At the DFT (r2SCAN) level, D022 niobium trialuminide shows an atomisation energy per atom of 4.78 eV atom⁻¹.